Simulation summary

With r2SCAN+rVV10, we obtain for the etch step O3(g) → O (on 1 Se) + O2 (near the surface, with no covalent bond to it) (O3 breaking its O-O bond) on 1L-WSe2 (simulation cell with a 1.51 nm² cross-section parallel to the surface) an O-O distance at the transition state, a bond that the reaction breaks of 1.66 Å and a lower bound on the imaginary-mode wavenumber of the transition state of 535 cm⁻¹.